hybrid DFT (HSE06) gives a near-interface H interstitial at Al$_{2}$O$_{3}$ on GaN(0001) (5.1 Å into the GaN from interface 2, the N face, (000-1), of GaN against Al2O3, bonded to 1 N at charge +1, bonded to 3 Ga at charge -1, Fermi level at the VBM of GaN, against H2 molecules) (remark: one site in one model; not checked against measurements) a formation energy (charge +1) of -0.95 eV, a formation energy (charge 0) of 3.00 eV and a formation energy (charge -1) of 4.95 eV. optB88-vdW//rev-vdW-DF2 gives O* on Rh(211) with 7.5 pre-adsorbed O* per nm² (A = 1.07 nm²) (remark: the same calculation in rev-vdW-DF2 missed its lab check on clean surfaces) a formation energy (against H2O(g) and H2(g)) of 1.07 eV and a change in adsorption energy from the clean surface (positive if weaker) of 1.04 eV. HISS predicts that an interstitial N$_{2}$ molecule in a-InGaZnO of composition In:Ga:Zn = 4:1:1 (void-adjacent site where it sits as molecular N$_{2}$ in charge state 0, one N bonded to In at 2.43 Å and the other to no metal, E$_{F}$ at the CBM, relative to N$_{2}$ gas) (remark: a learned potential made the glass; not checked against measurements; without dispersion; one site in one model) has a formation energy (charge 0) of 1.03 eV. optB88-vdW//rev-vdW-DF2 predicts that adsorbed Mo(CH$_{2}$CHCH$_{2}$)(CH$_{2}$CHCH) on Mo(110) (remark: the same calculation in rev-vdW-DF2 missed its lab check; some starts fell apart, so it may be short-lived) has a formation energy (against Mo(s), CH4(g) and H2(g)) of 3.97 eV. RPBE//rev-vdW-DF2 predicts that Ru(Me-amd)(CO)2 adsorbed on Ru/Si-terminated CsCl-type RuSi(110) (Me-amd: N,N'-dimethylacetamidinate) (remark: the same calculation in rev-vdW-DF2 missed its lab check) has a formation energy (against Ru(s), CH4(g), NH3(g), H2O(g) and H2(g)) of 8.98 eV. hybrid DFT (HSE06) gives an O vacancy near the interface of SiO2 on Si(001) (0.6 Å into the amorphous SiO2 from interface 2, at a site bonded to 2 Si, Fermi level at the VBM of Si, against O2 molecules) (remark: one site in one model; not checked against measurements) a formation energy (charge +2) of 7.41 eV, a formation energy (charge +1) of 7.17 eV and a formation energy (charge 0) of 5.57 eV. PBEsol on r²SCAN geometries gives a neutral Si vacancy in tungsten silicide (space group I4/mmm, tetragonal) (remark: not checked against measurements; may not be converged with the cell's size) a formation energy (against bulk Si) of 2.30 eV. DD-PBE0 gives interstitial F in non-crystalline In-Ga oxide of metal ratio In:Ga = 3:1 (fluoride site at q = -1, F–In bond lengths 2.20 and 2.25 Å, Fermi level at the CBM, referenced to ½F$_{2}$) (remark: a learned potential made the glass; not checked against measurements; one site in one model) a formation energy (charge -1) of -3.28 eV. rev-vdW-DF2 gives CH2 adsorbed on Ir(111) precovered with 7.8 CH per nm² (1.03 nm² cell) (remark: this method missed its lab check on clean surfaces) a formation energy (against CH4(g) and H2(g)) of 0.95 eV. optB88-vdW//rev-vdW-DF2 predicts that Hf(CH3)Cp adsorbed on Hf/N-terminated HfN(100) (remark: the same calculation in rev-vdW-DF2 missed its lab check; the program warned about an electronic state) has a formation energy (against Hf(s), CH4(g) and H2(g)) of 4.18 eV. r²SCAN+rVV10//rev-vdW-DF2 gives cyclo-CH$_{2}$CH$_{2}$CHCHCH adsorbed on Co(0001) (remark: the same calculation in rev-vdW-DF2 missed its lab check) a formation energy (against CH4(g) and H2(g)) of 4.72 eV. DD-PBE0 predicts that interstitial O in amorphous In-Ga oxide (In:Ga = 1:5) (at a site where it rests at charge 0 as a peroxide ion, with O bonded to Ga at 1.85 Å, Ga at 2.34 Å, and O bonded to Ga at 1.96 Å, In at 2.18 Å, Fermi level at the conduction band minimum, against ½O2) (remark: a learned potential made the glass; not checked against measurements, and a related check on crystals missed; a single hole may be bound too weakly; one site in one model; includes a lasting rearrangement of the glass) has a formation energy (charge -1) of -0.58 eV. hybrid DFT (HSE06) predicts that the fluorine-on-oxygen substitutional defect in InGaZnO$_{4}$ (amorphous, low density, 5.24 g/cm³) (mean over 3 sites with 2 Ga around the defect's anion, Fermi level at the conduction band minimum, against ½F2 and ½O2) (remark: a learned potential made the glass; not checked against measurements) has a formation energy (charge +1) of -0.50 eV. hybrid DFT (HSE06) predicts that one N atom replacing one O atom in amorphous Ga-Zn oxide (Ga:Zn atomic ratio 2:1) (on a threefold O site with Ga neighbors at 1.87, 1.90 and 1.94 Å in the pristine host, Fermi energy at the conduction band edge, with respect to ½N$_{2}$ and ½O$_{2}$) (remark: a learned potential made the glass; not checked against measurements, and a related check on crystals missed; a single hole may be bound too weakly; one site in one model) has a formation energy (charge 0) of 4.35 eV. DFT (r2SCAN) gives one F atom replacing one O atom in amorphous In-Zn oxide (In:Zn atomic ratio 1:3) (relative to half a molecule each of F$_{2}$ and O$_{2}$, electron chemical potential at the CBM, O site with original nearest neighbours Zn at 1.99, 2.02 Å and In at 2.13, 2.30 Å) (remark: a learned potential made the glass; not checked against measurements; one site in one model; in a larger cell the conduction band may take its electrons) a formation energy (charge -1) of 1.08 eV. DFT (r2SCAN) gives nitrogen substituting for oxygen in amorphous indium gallium zinc oxide (In:Ga:Zn = 4:2:3) (E$_{F}$ at the CB minimum, chemical potentials set to half the N$_{2}$ and O$_{2}$ energies, oxygen site previously 1.83 Å from Ga, 2.03 Å from Zn and 2.18 Å from In) (remark: a learned potential made the glass; not checked against measurements, and a related check on crystals missed; one site in one model) a formation energy (charge +1) of 4.91 eV and a formation energy (charge -1) of 4.17 eV. HISS gives one F atom replacing one O atom in amorphous In-Zn oxide (In:Zn atomic ratio 1:2) (at an O site originally bonded to Zn at 1.93 Å, Zn at 2.07 Å, Zn at 2.07 Å, Zn at 2.15 Å, Zn at 2.16 Å, Fermi level at the conduction band minimum, against ½F2 and ½O2) (remark: a learned potential made the glass; not checked against measurements; one site in one model) a formation energy (charge +1) of -0.67 eV. RPBE//rev-vdW-DF2 predicts that adsorbed NH$_{2}$ on Ru(10$\bar{1}$5) (remark: the same calculation in rev-vdW-DF2 missed its lab check) has a formation energy (against NH3(g) and H2(g)) of -0.83 eV. DFT (r2SCAN) gives nitrogen substituting for oxygen in amorphous indium gallium zinc oxide (In:Ga:Zn = 5:1:6) (host O site with In/Zn/In/Zn neighbours originally at 2.03/2.05/2.09/2.44 Å, E$_{F}$ at CB minimum, w.r.t. ½N$_{2}$ and ½O$_{2}$) (remark: a learned potential made the glass; not checked against measurements, and a related check on crystals missed; one site in one model) a formation energy (charge +1) of 4.91 eV and a formation energy (charge -1) of 4.60 eV. DFT (r2SCAN) predicts that V_N near the interface of coherently strained Al$_{0.25}$Ga$_{0.75}$N on GaN(0001) (1.6 Å into the GaN from interface 1, the Ga face, (0001), of GaN against Al0.25Ga0.75N, at a site bonded to 4 Ga, Fermi level at the VBM of GaN, against N2 molecules) (remark: one site in one model; not checked against measurements) has a formation energy (charge +3) of 2.04 eV, a formation energy (charge +2) of 1.95 eV, a formation energy (charge +1) of 1.83 eV, a formation energy (charge 0) of 4.24 eV and a formation energy (charge -1) of 6.81 eV. DFT (r2SCAN) gives In on As's site near the interface of Al2O3 on In-terminated InAs(001) (5.1 Å into the InAs from interface 1, the upper cation-terminated (001) face of InAs against Al2O3, at a site bonded to 4 In, Fermi level at the VBM of InAs, against tetragonal In and grey As) (remark: one site in one model; not checked against measurements) a formation energy (charge -1) of 2.56 eV and a formation energy (charge -2) of 3.27 eV. DD-PBE0 gives F on O's site in amorphous Ga-Zn oxide (Ga:Zn = 1:2) (at an O site originally bonded to Zn at 1.95 Å, Zn at 1.97 Å, Zn at 2.00 Å, Zn at 2.02 Å, Fermi level at the conduction band minimum, against ½F2 and ½O2) (remark: a learned potential made the glass; not checked against measurements; one site in one model; includes a lasting rearrangement of the glass) a formation energy (charge -1) of 0.31 eV. rev-vdW-DF2 gives atomic Si adsorbed on Al-terminated θ-CuAl2(001) (remark: this method missed its lab check) a formation energy (against SiH4(g) and H2(g)) of -0.45 eV. hybrid DFT (HSE06) gives one added water molecule (whole or as two hydroxyls) in amorphous In-Ga oxide (In:Ga = 2:1) (at a site beside a void where it rests at charge 0 as two hydroxyls, with O bonded to Ga at 1.91 Å, In at 2.25 Å, and O bonded to In at 2.09 Å, In at 2.13 Å, Fermi level at the conduction band minimum, against water vapour) (remark: a learned potential made the glass; not checked against measurements, and a related check on crystals missed; without dispersion; one site in one model) a formation energy (charge 0) of -0.96 eV. RPBE//rev-vdW-DF2 predicts that Sc(cyclo[CCHCHCHCH])(Me-amd)Cp adsorbed on Al/Sc-terminated Al3Sc(111) (Me-amd: N,N'-dimethylacetamidinate) (remark: the same calculation in rev-vdW-DF2 missed its lab check) has a formation energy (against Sc(s), CH4(g), NH3(g) and H2(g)) of 15.39 eV. DD-PBE0 gives nitrogen substituting for oxygen in amorphous indium gallium zinc oxide (In:Ga:Zn = 3:1:2) (O site, host d(O–In) = 2.10, 2.18, 2.21, 2.27 Å, E$_{F}$ = E$_{CBM}$, μ = ½E(N$_{2}$) and ½E(O$_{2}$)) (remark: a learned potential made the glass; not checked against measurements, and a related check on crystals missed; one site in one model) a formation energy (charge -1) of 3.72 eV. hybrid DFT (HSE06) gives interstitial H atom in the vicinity of the a-Al$_{2}$O$_{3}$/a-InGaZn$_{4}$O$_{7}$ interface (site in a-Al$_{2}$O$_{3}$ at 4.0 Å from interface no. 1, bound to 1 O in the +1 state and to 2 Al in the -1 state, Fermi energy at the a-InGaZn$_{4}$O$_{7}$ valence band edge, vs. H$_{2}$ molecules) (remark: one site in one model; not checked against measurements) a formation energy (charge +1) of -2.84 eV and a formation energy (charge -1) of 4.67 eV. rev-vdW-DF2 gives adsorbed CH$_{3}$CH$_{2}$CH on Pt(111) (remark: this method missed its lab check) a formation energy (against CH4(g) and H2(g)) of 1.65 eV. HISS predicts that near-interface oxygen vacancy in a-HfO$_{2}$/a-Al$_{2}$O$_{3}$ (d = 0.5 Å from interface 2 into a-HfO$_{2}$, first shell 1 Al / 3 Hf, E$_{F}$ = E$_{V}$ (a-HfO$_{2}$), μ ref. O$_{2}$ molecule) (remark: one site in one model; not converged with the cell's size; a lower structure may be missing; not checked against measurements) has a formation energy (charge +2) of -2.63 eV. optB88-vdW//rev-vdW-DF2 gives atomic Co adsorbed on Co/Si-terminated CoSi(100) precovered with 9.4 SiCl per nm² (A = 1.17 nm²) (remark: the same calculation in rev-vdW-DF2 missed its lab check on clean surfaces) a formation energy (against Co(s)) of -0.46 eV and a change in adsorption energy from the clean surface (positive if weaker) of -1.54 eV. DFT (r2SCAN) gives interstitial F in non-crystalline Ga-Zn oxide of metal ratio Ga:Zn = 1:5 (fluoride site at q = -1, F–Zn bond lengths 1.98 and 2.08 Å, Fermi level at the CBM, referenced to ½F$_{2}$) (remark: a learned potential made the glass; not checked against measurements; one site in one model) a formation energy (charge -1) of -3.01 eV. rev-vdW-DF2 predicts that Mo(PF$_{3}$)$_{5}$ adsorbed on (112)-oriented, Si-terminated tetragonal MoSi$_{2}$ after predeposition of 15.7 Si atoms per nm² (A = 1.65 nm²) (remark: this method missed its lab check on clean surfaces; the surface itself rearranges; the layer rearranges into a lower form than its reference; the search may have missed a lower arrangement of the layer; the layer is metastable) has a formation energy (against Mo(s), HF(g), PH3(g) and H2(g)) of -11.22 eV and a change in adsorption energy from the clean surface (positive if weaker) of -0.81 eV.